crystal, symmetry, system, method, remark, result
wurtzite BeO, P63mc, vacancy of O next to a vacancy of O, PBE0, v_O–v_O(-4) may not be converged, "pairing energy ((Va_O-Va_O)^{4-} from Va_O^{2-} + Va_O^{2-}, isolated defects minus complex) 0.65 eV"
BiCo2BP2O10, "P2_1/m, monoclinic", "(011) facet, O-terminated, with O, O and P beneath", r2SCAN+U, -, "calculated Eg,surf 2.77 eV"